Calculated properties

Crystal, Space group, Case, Theory, Remark, Result
Ga2Al2P3Sb, R3m, -, mBEEF, -, average volume per atom 22.5 Å³ per atom
Hf3Zr3AuSn, R3, -, r2SCAN+SOC, doubtful: it includes the strain energy of another functional's geometry, mixing energy relative to Zr6AuSn and Hf6AuSn in the Pm-3 structure 4.003 meV atom⁻¹
SrNbO3, Imma, -, r²SCAN, -, density of states within about 0.4 eV of the Fermi energy 0.260 states/eV per atom
SrZrPbO5, P-1, on the lattice of CaZrPbO5, GGA-PBEsol, -, lowest zone-centre optic mode frequency (negative when imaginary) -59.82 1/cm; mean clamped-ion dielectric constant 5.431; static refractive index n(0) averaged over directions 2.330
CaNbNO2, P4mm, -, LDA, -, heat of formation -2.59 eV atom⁻¹
yavapaiite-type BaZrP2O8, -, -, r2SCAN+D3(BJ), -, lowest zone-centre optic mode frequency (negative when imaginary) 43.48 1/cm; mean clamped-ion dielectric constant 2.911; static refractive index n(0) averaged over directions 1.706
W2SnP, P4mm, -, LDA, -, theoretical band gap 0.00 eV
HfNb2N, P4/nmm, "+3% biaxial strain in (001), no Poisson relaxation", HSE06, "doubtful: the average over energy may be far from the value at the Fermi level itself, and can even change the other way", density of states within about 0.2 eV of the Fermi energy 0.597 states/eV per atom